Simulation summary

r²SCAN gives tetragonal ordered GaP₀.₈Sb₀.₂ [I4̄m2] (remark: without LO-TO splitting) a highest Γ-point phonon frequency of 374 cm-1.
r²SCAN predicts that monoclinic CsRbMg₃SiAs₄ [P2] has a formation energy per atom of -0.72 eV atom⁻¹.
r2SCAN-L gives TiHfCu2Ge4 [P4mm] a calculated E_gap of 0.00 eV.
HSE gives trigonal Ta₄CSb₂P [P3̄m1] (remark: without LO-TO splitting) a highest Γ-point phonon frequency of 586 cm-1.